Computed values

| crystal | symmetry | system | theory | remark | formation energy [eV] |
|---|---|---|---|---|---|
| tetragonal Mg2Pt6B | P4/mmm | neutral interstitial oxygen, 36-site supercell, all Δμ = 0 relative to the elemental phases | SCAN+rVV10 | doubtful: it includes the strain energy of another functional's geometry | -0.64 |